| Compound | Space group | System | Functional | Atomic volume [Å³ per atom] |
|---|---|---|---|---|
| Dy3Co4Sn4 | No. 71 | - | DFT-PBE | 20 |
| K2MnVF8 | No. 13 | - | PBE+U | 15 |
| AlBP2 | No. 187 | - | DFT (LDA) | 14 |
| TiW3 | No. 10 | [001] axis strained uniaxially by +1.5% | EAM (force field) | 16 |